Computed values

## palladium selenate (PdSeO₄) (C2/c, monoclinic)
HSE06+D3 results
E_form: -0.5 eV/atom

## scandium aluminate perovskite (Pnma, orthorhombic)
r2SCAN0 results
theoretical E_g^dir: 7.97 eV
mass per unit volume: 4.37 g/cm^3
decomposition energy ΔE_d (compound minus competing phases): 15 meV atom⁻¹
lab value: density = 4.28 g/cm³ (perovskite)

## 3C-aluminum nitride(110) surface
r2SCAN+rVV10 results
E_surf: 2.7 J m-2

## Sr₄Fe₃O₁₀ (I4/mmm, tetragonal)
r2SCAN+U results
mass per unit volume: 5.45 g/cm^3
decomposition energy ΔE_d (compound minus competing phases): -2 meV atom⁻¹
electronic DOS g(E_F): 0.10 per eV per atom

## Rb2TcCl6 (Fm-3m)
r2SCAN+rVV10 results
E_form: -1.8 eV/atom

## CaZn₂O₃ (Cmc2₁, orthorhombic)
DFT-r2SCAN results
bulk elastic modulus: 120 GPa

## Sr₂NiNbO₆ (I4/m, tetragonal)
DFT-r2SCAN results
E_form: -2.7 eV/atom

## Sr₃Al₂P₄ (C2/c, monoclinic)
r2SCAN+rVV10 results
cell volume per atom: 25 Å3/atom

## Y₂Pt₃Ga₅ (Cmc2₁, orthorhombic)
DFT-r2SCAN results
cell volume per atom: 18 Å3/atom

## magnesium orthotellurate (Mg₃TeO₆) (R3̄, rhombohedral), (011̄2) slab
DFT-r2SCAN results
E_surf: 1.4 J m-2

## Be₄WO₇ (F4̄3m, cubic)
DFT-r2SCAN results
bulk elastic modulus: 214 GPa

## Th₄ZnGa₃ (Imm2, orthorhombic)
DFT-r2SCAN results
cell volume per atom: 26 Å3/atom

## HfNb₂Mo(101) surface (Immm, orthorhombic)
DFT-r2SCAN results
work function φ: 3.7 eV

## Fe₂Co₂Ge(011̄5) surface (R3̄m, rhombohedral)
DFT-r2SCAN results
work function φ: 4.7 eV

## pyroxene-type BiGaO₃
derived from AMSET without the carriers' screening of phonons (r2SCAN's bands fitted to HSE06's, with spin-orbit coupling), and from the phonons' Boltzmann equation (r2SCAN) results
figure of merit zT at 600 K and optimal hole doping, with κ_l scaled from its 300 K value: 0.105

## Sc₄SbS₃(101̄6) surface (P6₃/mmc, hexagonal)
DFT-r2SCAN results
work function φ: 3.6 eV